First-principles data

- ZnEt2 adsorbed on hydroxylated MgO(111), with 13.1 bridging OH per nm², coverage 1.09 per nm², intact: r2SCAN+rVV10 length of the shortest adsorbate-to-surface Zn-O bond 2.12 Å, largest change in zinc-carbon bond length on adsorption 0.067 Å